At the B3LYP-D4/C-PCM with 12 explicit outer waters level, aqueous [Mg(SO4)(H2O)5] (octahedral, singlet, ligand bound by 1 sulfuryl O; ligand, in any protonation state: sulfate) shows a mean bond length from Mg to the ligand's sulfuryl O of 2.093 Å, a mean bond length from Mg to water of 2.108 Å, a number of hydrogen bonds donated to the outer waters of 8 and a number of hydrogen bonds accepted from the outer waters of 7.